{"compound": "half-monolayer (2×1) phase of O in triply coordinated sites on Mo(110)", "system": "C atom (bonded to 2 C and S) of intact adsorbed PhSH, coverage 0.89 per nm²", "method": "RPBE ΔSCF on r2SCAN+rVV10 geometries", "remark": "its lab check passed, but had no case like this", "C 1s BE (vs. E_F, one-point calibration to experiment) [eV]": 285.03}
{"compound": "gaseous trimethoxoaluminium (Al(OMe)3)", "system": "C atom (bonded to 3 H and O; one of 3 alike), isolated molecule", "method": "HSE06 ΔSCF on r2SCAN+rVV10 geometries", "remark": "its lab check passed, but lacked some of these elements", "E_B(C 1s) (E_vac = 0, calibrated to one experimental line) [eV]": 292.21, "shift in C 1s core ionisation energy relative to carbon attached to 4 H in CH4 gas [eV]": 1.37}
{"compound": "bare Ru(0001)", "system": "C atom (bonded to 3 H and C; C-C 1.51 Å) of intact adsorbed Si(OEt)4, coverage 0.99 per nm²", "method": "RPBE ΔSCF on r2SCAN+rVV10 geometries", "remark": "its lab check passed, but had no case like this; a charge-transfer final state, so the main line may lie higher", "C 1s BE (vs. E_F, one-point calibration to experiment) [eV]": 286.56}
{"compound": "hydroxylated monoclinic HfO2(-111) surface (2.3 terminal OH/nm², 2.3 bridging OH/nm²)", "system": "C atom (in C3H9HfNO; bonded to 3 H and C) of the adsorbed product of the step (O)2Hf(NEtMe)2* + H2O → (O)2Hf(NEtMe)(OH)* + HNEtMe (earlier: Hf(NEtMe)4 binds at O-H and loses NEtMe as HNEtMe, then the grafted group loses NEtMe as HNEtMe to another O-H), coverage 0.76 per nm²", "method": "HSE06 ΔSCF on r2SCAN+rVV10 geometries", "remark": "its lab check passed, but had no case like this; the product may have lower forms", "C 1s BE (vs. E_vac of the adsorbate-free surface, one-point calibration to experiment) [eV]": 290.19}
{"compound": "bare Si(100), with buckled dimers (p(2×2))", "system": "C atom (in CH3; bonded to 3 H, and to Si of the surface) of reacted AlMe2Cl (split into CH3AlCl (on Si) and CH3 (on Si)), coverage 0.85 per nm²", "method": "PBEsol ΔSCF on r2SCAN+rVV10 geometries", "remark": "its lab check passed, but had no case like this; other products may be lower", "C 1s BE (vs. E_vac of the adsorbate-free surface, one-point calibration to experiment) [eV]": 288.71}
{"compound": "gaseous acetic acid (AcOH)", "system": "C atom (bonded to 2 O and C), isolated molecule", "method": "HSE06 ΔSCF on r2SCAN+rVV10 geometries", "E_B(C 1s) (E_vac = 0, calibrated to one experimental line) [eV]": 295.48, "shift in C 1s core ionisation energy relative to carbon attached to 4 H in CH4 gas [eV]": 4.64}
{"compound": "amorphous SiO2 with 4.1 OH per nm²", "system": "C atom (in C3H10N, which has no bond to the surface; bonded to 2 H, N and C) of reacted HNEtMe (turned into C3H10N (with H from the slab, with no bond to the surface)), coverage 0.69 per nm²", "method": "r2SCAN ΔSCF on r2SCAN+rVV10 geometries", "remark": "its lab check passed, but had no case like this; one small patch, and a learned potential made the glass; the surface is metastable, as it has a lower form; other products may be lower", "C 1s BE (vs. E_vac of the adsorbate-free surface, one-point calibration to experiment) [eV]": 292.08}
{"compound": "clean (110) surface of RuAl", "system": "C atom (in C4H4S; bonded to H and 2 C, and to Ru of the surface) of reacted thiophene (rearranged), coverage 1.00 per nm²", "method": "PBEsol ΔSCF on r2SCAN+rVV10 geometries", "remark": "its lab check passed, but had no case like this; other products may be lower", "C 1s BE (vs. E_F, one-point calibration to experiment) [eV]": 284.46}
{"compound": "p(2×2)-O/Ir(111) (0.25 ML, fcc hollow)", "system": "C atom (bonded to 3 H and C; one of 2 alike) of intact adsorbed acetylacetone (enol), coverage 0.98 per nm²", "method": "PBEsol ΔSCF on r2SCAN+rVV10 geometries", "remark": "its lab check passed, but had no case like this; a bond of the surface opens", "C 1s BE (vs. E_F, one-point calibration to experiment) [eV]": 284.21}
{"compound": "gaseous ethyldimethylamine (NEtMe2)", "system": "C atom (bonded to 2 H, N and C), isolated molecule", "method": "HSE06 ΔSCF on r2SCAN+rVV10 geometries", "E_B(C 1s) (E_vac = 0, calibrated to one experimental line) [eV]": 291.24, "shift in C 1s core ionisation energy relative to carbon attached to 4 H in CH4 gas [eV]": 0.40}
{"compound": "gaseous vinyltrimethylsilane (SiMe3(vinyl))", "system": "C atom (bonded to 2 H and C), isolated molecule", "method": "PBEsol ΔSCF on r2SCAN+rVV10 geometries", "E_B(C 1s) (E_vac = 0, calibrated to one experimental line) [eV]": 290.23, "shift in C 1s core ionisation energy relative to carbon attached to 4 H in CH4 gas [eV]": -0.61}
{"compound": "clean NiSi(010) (Pnma setting, b the shortest axis)", "system": "C atom (bonded to H and 2 C; one of 2 alike) of intact adsorbed Pt(MeCp)Me3, coverage 0.89 per nm²", "method": "r2SCAN ΔSCF on r2SCAN+rVV10 geometries", "remark": "its lab check passed, but had no case like this; the thin slab distorts; the surface is metastable, as it has a lower form; partly dissociated, with a bond stretched by over 18%; at best metastable, as a reacted form is lower", "C 1s BE (vs. E_F, one-point calibration to experiment) [eV]": 283.96}
{"compound": "clean (100) surface of TiN", "system": "C atom (bonded to 2 C and S) of intact adsorbed PhSH, coverage 0.86 per nm²", "method": "r2SCAN ΔSCF on r2SCAN+rVV10 geometries", "remark": "its lab check passed, but had no case like this", "C 1s BE (vs. E_F, one-point calibration to experiment) [eV]": 285.72}
{"compound": "amorphous InGaZnO4 with 6.9 OH per nm²", "system": "C atom (in C2H7InNO; bonded to 3 H and N; one of 2 alike) of the adsorbed product of the step O-In(NMe2)2* + H2O → O-In(NMe2)(OH)* + HNMe2 (earlier: In(NMe2)3 monomer binds at O-H and loses NMe2 as HNMe2), coverage 0.86 per nm²", "method": "PBEsol ΔSCF on r2SCAN+rVV10 geometries", "remark": "its lab check passed, but had no case like this; one small patch, and a learned potential made the glass; the surface is metastable, as it has a lower form; the product may have lower forms", "C 1s BE (vs. E_vac of the adsorbate-free surface, one-point calibration to experiment) [eV]": 290.67}
{"compound": "Si3N4(0001) (β phase, NH2: 6.0 nm⁻², NH: 6.0 nm⁻²)", "system": "C atom (in a molecule with no bond to the surface; bonded to 2 O and C) of intact adsorbed acetic acid, coverage 0.67 per nm²", "method": "PBEsol ΔSCF on r2SCAN+rVV10 geometries", "remark": "its lab check passed, but had no case like this; less sure, as electrons probably drifted into a level that the hole pulls down", "C 1s BE (vs. E_vac of the adsorbate-free surface, one-point calibration to experiment) [eV]": 292.76}
{"compound": "bare Al(111) slab", "system": "C atom (in C6H18HfN3; bonded to 3 H and N; one of 6 alike) of the adsorbed product of the step Hf(NMe2)4 → Hf(NMe2)3* + NMe2*, coverage 0.91 per nm²", "method": "RPBE ΔSCF on r2SCAN+rVV10 geometries", "remark": "its lab check passed, but had no case like this; the product may have lower forms; the hole is probably overscreened in this small cell; a charge-transfer final state, so the main line may lie higher", "C 1s BE (vs. E_F, one-point calibration to experiment) [eV]": 286.22}
{"compound": "clean (110) surface of InP", "system": "C atom (in C6H18HfN3; bonded to 3 H and N; one of 6 alike) of the adsorbed product of the step Hf(NMe2)4 → Hf(NMe2)3* + NMe2*, coverage 0.68 per nm²", "method": "r2SCAN ΔSCF on r2SCAN+rVV10 geometries", "remark": "its lab check passed, but had no case like this; the product may have lower forms", "C 1s BE (vs. E_vac of the adsorbate-free surface, one-point calibration to experiment) [eV]": 290.94}
{"compound": "clean CoSi2(111) with the surface stacking sequence Si/Co/Si", "system": "C atom (bonded to 3 F and C; 2.9 Å above the adsorbate-free surface's top heavy atom) of intact adsorbed hexafluoroacetylacetone (enol), coverage 0.91 per nm²", "method": "RPBE ΔSCF on r2SCAN+rVV10 geometries", "remark": "its lab check passed, but had no case like this", "C 1s BE (vs. E_F, one-point calibration to experiment) [eV]": 291.00}
{"compound": "hydroxyl-covered (0001) face of alpha-Al2O3 bearing 15.3 bridged OH groups per square nanometre", "system": "C atom (in C6H17HfN2O; bonded to 2 H, N and C; one of 2 alike) of the adsorbed product of the step O-Hf(NEtMe)3* + H2O → O-Hf(NEtMe)2(OH)* + HNEtMe (earlier: Hf(NEtMe)4 binds at O-H and loses NEtMe as HNEtMe), coverage 0.73 per nm²", "method": "PBEsol ΔSCF on r2SCAN+rVV10 geometries", "remark": "its lab check passed, but had no case like this; the product may have lower forms", "C 1s BE (vs. E_vac of the adsorbate-free surface, one-point calibration to experiment) [eV]": 289.52}
{"compound": "gaseous tricarbonyl(2,3-dimethylbutadiene)ruthenium (Ru(dmbd)(CO)3)", "system": "C atom (bonded to 2 H, C and Ru; one of 2 alike), isolated molecule", "method": "HSE06 ΔSCF on r2SCAN+rVV10 geometries", "remark": "its lab check passed, but lacked some of these elements", "E_B(C 1s) (E_vac = 0, calibrated to one experimental line) [eV]": 289.82, "shift in C 1s core ionisation energy relative to carbon attached to 4 H in CH4 gas [eV]": -1.02}
{"compound": "bare W(110)", "system": "C atom (in CH3Ga; bonded to 3 H and Ga) of reacted GaMe3 (split into CH3Ga (on W) and 2 × CH3 (on W)), coverage 0.88 per nm²", "method": "PBEsol ΔSCF on r2SCAN+rVV10 geometries", "remark": "its lab check passed, but had no case like this; other products may be lower", "C 1s BE (vs. E_F, one-point calibration to experiment) [eV]": 283.72}
{"compound": "clean (10-10) surface of GaN", "system": "C atom (in C6H18HfN3; bonded to 3 H and N; one of 6 alike) of the adsorbed product of the step Hf(NMe2)4 → Hf(NMe2)3* + NMe2*, coverage 1.01 per nm²", "method": "r2SCAN ΔSCF on r2SCAN+rVV10 geometries", "remark": "its lab check passed, but had no case like this; the product may have lower forms", "C 1s BE (vs. E_vac of the adsorbate-free surface, one-point calibration to experiment) [eV]": 291.36}
{"compound": "gaseous carbon tetrafluoride (CF4)", "system": "C atom (bonded to 4 F), isolated molecule", "method": "RPBE ΔSCF on r2SCAN+rVV10 geometries", "E_B(C 1s) (E_vac = 0, calibrated to one experimental line) [eV]": 301.22, "shift in C 1s core ionisation energy relative to carbon attached to 4 H in CH4 gas [eV]": 10.38}